crystal & case & method & remark & result \\
\hline
Mn at the Σ9 (221)[1-10] symmetric tilt grain boundary in fcc Cu & one solute atom per 0.77 nm² & r²SCAN & only its sign was checked against measurements & Rice-Wang change in the work of separation per solute atom (negative if embrittling) (solute at its most stable site on either fracture surface) -0.05 eV; change in the work of separation per area (solute at its most stable site on either fracture surface) -0.01 J/m² \\
Ir (fcc) sigma-3 (111)[1$\bar{1}$0] symmetric tilt grain boundary containing B & 1 solute atom per 0.77 nm² & RPBE & only its sign in r2SCAN was checked against measurements & Rice-Wang change in the work of separation per solute atom (negative if embrittling) (solute at its most stable site on either fracture surface) -1.12 eV \\
interstitial carbon at the commensurate interface between Ti(0001) and silicon-terminated CoSi$_{2}$(111) & one solute per 0.86 nm² of interface, lattice-matched at 7:12 surface cells with a 10.9° twist, mismatch strain of -2.2% and -2.2% taken up by Ti & r²SCAN & this method missed its lab check; an idealized interface, with no sites tried inside the Ti; the partner has distorted; the fracture surfaces are metastable; the host has moments that may be an artifact; the interface was relaxed in a higher electronic state; the conductor would break within itself first & Rice-Wang change in the work of separation per solute atom (negative if embrittling) (solute on the CoSi2 fracture surface) 3.82 eV; change in the work of separation per area (solute on the CoSi2 fracture surface) 0.71 J/m² \\
Ta at the (10-12)[1-210] symmetric tilt grain boundary in hcp Ru & one solute atom per 0.69 nm² & r²SCAN & only its sign was checked against measurements & Rice-Wang change in the work of separation per solute atom (negative if embrittling) (solute at its most stable site on either fracture surface) 0.07 eV; change in the work of separation per area (solute at its most stable site on either fracture surface) 0.02 J/m² \\